Simulation summary

HISS gives a (110)-oriented GaAu2Y3 surface (space group #123) (t_film = 10.0 Å) (remark: doubtful: it includes the strain energy of another functional's geometry) a surface energy γ of 1.1 J/m^2.
WC gives a (100)-oriented ordered In0.4Ga0.6As0.2Sb0.8 surface (space group #44) (t_film = 4.4 Å) (remark: doubtful: it includes the strain energy of another functional's geometry) a surface energy γ of 0.4 J/m^2.
PET-OMat-S (machine-learned potential) gives a (11-20)-oriented Ga2AuBa surface (space group #166) (t_film = 8.8 Å) a surface energy γ of 0.5 J/m^2.
r²SCAN+SOC predicts that a (110)-oriented Pd5RuGeSi2 surface (space group #38) (t_film = 3.5 Å) (remark: doubtful: it includes the strain energy of another functional's geometry) has a surface energy γ of 1.6 J/m^2.